DFT results

Calculations on MnNiAs (No. 189) with DFT (r2SCAN) yield a net magnetic moment μ of 0.00 μB/atom.
Calculations on KTaF₆ (potassium hexafluorotantalate) (No. 166) with r2SCAN0 yield a net magnetic moment μ of 0.00 μB/atom.